{"formula": "CoCuSi2 (cobalt copper silicide)", "sg": "Pmc21", "xc": "MACE-MPA-0 (machine-learned potential)", "remark": "doubtful: it relaxed to a cell whose proportions differ from the given one's by over 8%", "volume per atom [Å3/atom]": 12.3}
{"formula": "zinc silicon nitride (ZnSiN2)", "sg": "P3m1", "case": "(11-20) slab, 4.6-Å-thick slab", "xc": "PBEsol+D3(BJ)", "calculated E_g^dir [eV]": 1.141}
{"formula": "TlIn3S4 (thallium indium sulfide)", "sg": "I-42m", "xc": "DFT (r2SCAN)", "harmonic average of the effective mass of holes over crystal directions [m_0]": 0.477}
{"formula": "CoPd intermetallic", "sg": "R-3m", "xc": "DFT (PBEsol)", "volume per atom [Å3/atom]": 12.7}
{"formula": "FeNi6 intermetallic", "sg": "C2/m", "case": "(100) slab, 12.4-Å-thick slab", "xc": "DFT (PBE)", "D(E) averaged from about 0.2 eV below to about 0.2 eV above E_F [states/eV per atom]": 1.345, "spin polarisation near the Fermi level [%]": -74.82, "maximum site-projected spin moment [μ_B]": 2.743}
{"formula": "SrCaF4", "sg": "P4/mmm", "case": "Lu substituting for Ca, 1 in 4", "xc": "DFT (PBE)", "lattice parameter a [Å]": 4.021, "lattice constant c [Å]": 5.778, "avg. dopant–NN distance (8 neighbors) [Å]": 2.295, "relative variation of the volume per atom [%]": 1.286}
{"formula": "InScN2", "sg": "Pna21", "case": "(010) surface, 10.6 Å film", "xc": "DFT (PBEsol)", "electron affinity (EA) [eV]": 2.90}
{"formula": "Ti2NbCN2", "sg": "Imm2", "case": "(010) slab, 6.4-Å-thick slab", "xc": "DFT (PBEsol)", "remark": "doubtful", "D(E) averaged from about 0.2 eV below to about 0.2 eV above E_F [states/eV per atom]": 0.370}
{"formula": "Co2HfSi2 (cobalt hafnium silicide)", "sg": "I4/mmm", "case": "Fe-on-Co substitution (Fe_Co), x_Fe = 25%", "xc": "DFT (PBEsol)", "D(E) averaged from about 0.4 eV below to about 0.4 eV above E_F [states/eV per atom]": 0.581}
{"formula": "CaZnF4 (calcium zinc fluoride)", "sg": "Cmmm", "case": "(010) slab, 14.1-Å-thick slab", "xc": "vdW-DF-cx", "ionization potential (IP) [eV]": 8.01}
{"formula": "Si3CGe2", "sg": "I-4m2", "case": "(100) slab, 5.5 Å slab, dangling bonds saturated with H", "xc": "PET-MAD-S 1.6 (machine-learned potential)", "surface energy referenced to the bulk and molecular H2 [J m⁻²]": -0.043}
{"formula": "ordered Sr1.5Ca1.5Hg2", "sg": "Amm2", "xc": "DFT (PBE)", "D(E) averaged from about 0.4 eV below to about 0.4 eV above E_F [states/eV per atom]": 0.841}
{"formula": "ordered Mg0.75Zn0.25O", "sg": "Pm-3m", "case": "In-on-Zn substitution (In_Zn), 1 out of 4", "xc": "PET-OMat-S (machine-learned potential)", "substitution energy [eV]": 2.23}
{"formula": "cubic perovskite BaMoO3", "sg": "Pm-3m", "case": "neutral Mo monovacancy (V_Mo), 35-atom supercell", "xc": "DFT (r2SCAN)", "D(E) averaged from about 0.4 eV below to about 0.4 eV above E_F [states/eV per atom]": 0.351}
{"formula": "strontium lanthanum gallate (SrLaGaO4)", "sg": "Imm2", "case": "neutral Sr monovacancy (V_Sr), biaxially strained by -1.5% in the (100) plane, supercell of 35 atoms, pure-element chemical potentials", "xc": "WC", "remark": "doubtful: it includes the strain energy of another functional's geometry", "formation enthalpy [eV]": 8.87}
{"formula": "rhombohedral lithium niobate", "sg": "R3c", "lab value": "band gap 4.2 eV (trigonal, single crystal)", "xc": "GW (G0W0 from PBEsol)", "calculated electronic band gap [eV]": 5.07}